{"compound": "AgSrAs", "space_group": "#194", "system": "uniaxial strain ε = +2.4% along [11̄00]", "method": "DFT-r2SCAN", "remark": "without LO-TO splitting", "highest zone-center phonon frequency [cm⁻¹]": 170}
{"compound": "AlSc₄N₅", "space_group": "#12", "method": "PET-MAD-S 1.6+D3(BJ) (machine-learned potential)", "remark": "without LO-TO splitting", "highest zone-center phonon frequency [cm⁻¹]": 678}